[r²SCAN+U] NdCu3Fe4O12 in Im-3 (remark: 4f moments left out): largest atomic moment = 3.91 μB, magnetisation = 0.00 T, lead of parallel spins over the best other order = -192 meV per magnetic atom
[DFT (r2SCAN)] tetragonal Co2SmP2 in I4/mmm (remark: 4f moments left out; the magnetic order is undecided): largest atomic moment = 0.88 μB, magnetisation = 0.27 T, size of the spin polarisation at Fermi level = 2 %, lead of parallel spins over the best other order = 0.0 meV per magnetic atom
[r²SCAN+U] monoclinic Sr2MnCO3F5 in P2_1/c (remark: the magnetic order is undecided): largest atomic moment = 3.34 μB, magnetisation = 0.29 T, lead of parallel spins over the best other order = 0.0 meV per magnetic atom
[r²SCAN+rVV10] monoclinic PuRb2Se3 in C2/m (remark: the magnetic order is undecided): largest atomic moment = 4.25 μB, magnetisation = 0.24 T
[DFT (r2SCAN)] Gd2Co2Zn in Immm: largest atomic moment = 7.29 μB, magnetisation = 1.70 T, size of the spin polarisation at Fermi level = 9 %, lead of parallel spins over the best other order = -69 meV per magnetic atom
[r²SCAN+U] rhombohedral CrGdF6 in R-3: largest atomic moment = 6.84 μB, magnetisation = 0.38 T, lead of parallel spins over the best other order = -2 meV per magnetic atom
[DFT (r2SCAN)] tetragonal Ga2Fe5Si in P4/mmm: largest atomic moment = 2.84 μB, magnetisation = 1.40 T, size of the spin polarisation at Fermi level = 50 %, lead of parallel spins over the best other order = 20 meV per magnetic atom
[DFT (r2SCAN)] CoIn8 in P4/nbm (remark: the magnetic order is undecided): largest atomic moment = 1.09 μB, magnetisation = 0.05 T, size of the spin polarisation at Fermi level = 11 %, lead of parallel spins over the best other order = 1 meV per magnetic atom
[r²SCAN+U] tetragonal V3K5F14 in P4/mnc (remark: the magnetic order is undecided): largest atomic moment = 1.55 μB, magnetisation = 0.00 T, lead of parallel spins over the best other order = -3 meV per magnetic atom [observed: ordered moment = 1.5 μB (chiolite type, single crystal, for V, 4.2 K, V(2) site, approximate, neutron diffraction), saturation moment per atom = 0.0977 μB (chiolite type, single crystal, 0 K, bulk magnetization)]
[DFT (r2SCAN)] V3Zn2 in I4/mmm: largest atomic moment = 1.65 μB, magnetisation = 0.00 T, size of the spin polarisation at Fermi level = 0.00 %, lead of parallel spins over the best other order = -118 meV per magnetic atom
[r²SCAN+U] YCu3Cr4O12 in Im-3: largest atomic moment = 1.93 μB, magnetisation = 0.37 T, size of the spin polarisation at Fermi level = 100 %, lead of parallel spins over the best other order = -84 meV per magnetic atom
[DFT (r2SCAN)] orthorhombic iron tetraboride (remark: the magnetic order is undecided): largest atomic moment = 0.13 μB, magnetisation = 0.06 T, size of the spin polarisation at Fermi level = 58 %, lead of parallel spins over the best other order = 2 meV per magnetic atom